Computed values

Within r2SCAN+rVV10, F₈InTa in Fmm2 is found to have an atomic volume of 12.2 Å³/atom.